MS2 predicts that CsCl-type MgSc (+1.6% [110] uniaxial strain) has a density of states within about 0.2 eV of the Fermi level of 1.060 states/eV per atom and a mean Fermi velocity of 3.610 10⁵ m/s. MS2 gives Ta2Nb3N5 (R-3m) (at 20 GPa) a density of states within about 0.2 eV of the Fermi level of 0.402 states/eV per atom. DFT (r2SCAN) gives B2 MgAu (Pm-3m, #221) a density of states within about 0.2 eV of the Fermi level of 0.260 states/eV per atom and a mean Fermi velocity of 13.63 10⁵ m/s. GFN1-xTB (tight binding) gives orthorhombic ordered Sn0.1Ge0.9 (Imm2, #44) a density of states within about 0.2 eV of the Fermi level of 0.027 states/eV per atom, a shear modulus (Hill average) of 32.00 GPa and a Young's modulus (Hill average) of 83.17 GPa. DFT-PBEsol gives hexagonal AuCuSn2 (P-6m2, #187) a density of states within about 0.2 eV of the Fermi level of 0.338 states/eV per atom. AM05 gives W2GeSi3 (Cm) (-3.6% biaxial strain in the (001) plane) a density of states within about 0.2 eV of the Fermi level of 0.135 states/eV per atom. DFT (LDA) predicts that tetragonal LaIrGe3 (I4mm, #107) (at 6 GPa) has a density of states within about 0.2 eV of the Fermi level of 0.302 states/eV per atom. PBEsol+SOC gives tetragonal Zr2Rh (I4/mcm, #140) (under biaxial strain of -2.25% in the (001) plane, other dimensions fixed) a density of states within about 0.2 eV of the Fermi level of 1.282 states/eV per atom. DFT-PBE gives Pd3Cu3Sn2 (R-3m) a density of states within about 0.2 eV of the Fermi level of 0.339 states/eV per atom. PBE+rVV10L gives tetragonal ordered W0.5Mo0.5 (P4/mmm, #123) a density of states within about 0.2 eV of the Fermi level of 0.541 states/eV per atom. WC predicts that cubic NiZr (Pm-3m, #221) has a density of states within about 0.2 eV of the Fermi level of 1.111 states/eV per atom and a mean Fermi velocity of 4.496 10⁵ m/s. DFT-PBEsol gives tetragonal RuPt2Ni (P4/mmm, #123) a density of states within about 0.2 eV of the Fermi level of 1.531 states/eV per atom. DFT (r2SCAN) gives tetragonal Mg2Sn2Se3S (I4/mmm, #139) (at 1 GPa) (remark: doubtful) a density of states within about 0.2 eV of the Fermi level of 0.034 states/eV per atom. DFT-PBEsol gives rhombohedral SrTiNi2Bi2 (R3m, #160) ((0001) biaxial strain, ε = -0.8%) a density of states within about 0.2 eV of the Fermi level of 0.311 states/eV per atom, an energy relative to the unstrained cell of 1.453 meV/atom and a mean in-plane stress, positive in tension of -1.134 GPa. rSCAN gives rhombohedral Li3Ag3Sn2 (R3m, #160) (uniaxially strained by +1% along [1-100], zero transverse strain) a density of states within about 0.2 eV of the Fermi level of 0.245 states/eV per atom. PW91 predicts that rhombohedral PtCoOSe (R3m, #160) (uniaxially strained by +2.25% along [1-100], zero transverse strain) (remark: doubtful) has a density of states within about 0.2 eV of the Fermi level of 0.499 states/eV per atom. revTPSS predicts that NiAs-type CrTe (remark: not the ground state) has a density of states within about 0.2 eV of the Fermi level of 1.211 states/eV per atom and a largest spin moment on one atom of 3.348 μB. Experiment gives it an ordered moment of 2.45 μB (NiAs type, for Cr). DFT-PBE gives monoclinic Zn2Si2S3Te3 (C2/m, #12) (applied [001]–[010] shear of +1.5%) a density of states within about 0.2 eV of the Fermi level of 0.284 states/eV per atom, an energy relative to the unstrained cell of 0.289 meV/atom and a shear stress of 0.249 GPa. vdW-DF2 gives orthorhombic AuHgSn8 (C222, #21) (+1.6% [100] uniaxial strain) (remark: doubtful) a density of states within about 0.2 eV of the Fermi level of 0.494 states/eV per atom. DFT-PBE predicts that TiRuO4 (Cmmm) (+3% biaxial strain in the (100) plane, other dimensions held) has a density of states within about 0.2 eV of the Fermi level of 0.629 states/eV per atom, a spin polarisation near the Fermi level of -48.28 %, a largest spin moment on one atom of 0.889 μB and a mean in-plane stress, positive in tension of 14.72 GPa. DFT-PBEsol gives Ag5CuSn2 (Pmm2) (+3% biaxial strain in the (001) plane, other dimensions held) a density of states within about 0.2 eV of the Fermi level of 0.271 states/eV per atom and a mean in-plane stress, positive in tension of 5.678 GPa. AM05 gives monoclinic NbCrP8 (C2, #5) (at the lattice parameters of VCrP8) a density of states within about 0.2 eV of the Fermi level of 0.253 states/eV per atom. DFT-PBEsol gives hexagonal CaAu5 (P6/mmm, #191) (remark: doubtful) a density of states within about 0.2 eV of the Fermi level of 0.312 states/eV per atom. DFT (LDA) predicts that rhombohedral Ga4As3 (R-3m, #166) has a density of states within about 0.2 eV of the Fermi level of 0.423 states/eV per atom. PBE+D2 gives Cd2Si2P3I3 (Cm) (at 4 GPa) a density of states within about 0.2 eV of the Fermi level of 0.348 states/eV per atom. PW91 gives cubic Nb3Sn (Pm-3m, #221) a density of states within about 0.2 eV of the Fermi level of 1.041 states/eV per atom. WC predicts that tetragonal Ni2Ag3Al3 (P4mm, #99) (at the lattice parameters of Ni2Cu3Al3) has a density of states within about 0.2 eV of the Fermi level of 0.307 states/eV per atom. DFT-PBEsol gives tetragonal Fe2PtPd (I4/mmm, #139) a density of states within about 0.2 eV of the Fermi level of 0.636 states/eV per atom, a mean Fermi velocity of 4.476 10⁵ m/s, a spin polarisation near the Fermi level of -44.93 %, a largest spin moment on one atom of 2.872 μB, a Drude plasma energy (mean over directions) of 6.157 eV and a Drude plasma energy (in the basal plane) of 6.275 eV. DFT-PBE gives tetragonal Fe4Co3Ni (P4/mmm, #123) (uniaxially strained by +1.5% along [110], zero transverse strain) a density of states within about 0.2 eV of the Fermi level of 1.000 states/eV per atom, a spin polarisation near the Fermi level of -70.67 %, a largest spin moment on one atom of 2.841 μB, an energy relative to the unstrained cell of 0.997 meV/atom and a uniaxial stress, positive in tension of 3.008 GPa. DFT-PBE gives hexagonal NbMnSi (P-62m, #189) a density of states within about 0.2 eV of the Fermi level of 0.659 states/eV per atom, a spin polarisation near the Fermi level of 41.59 % and a largest spin moment on one atom of 0.695 μB. DFT-PBEsol gives cubic RuCoAl2 (Fm-3m, #225) (-2.4% [111] uniaxial strain) a density of states within about 0.2 eV of the Fermi level of 0.508 states/eV per atom, a mean Fermi velocity of 4.683 10⁵ m/s, an energy relative to the unstrained cell of 7.914 meV/atom and a uniaxial stress, positive in tension of -8.804 GPa. AM05 predicts that In2AlN2Sb (Imm2) has a density of states within about 0.2 eV of the Fermi level of 0.211 states/eV per atom.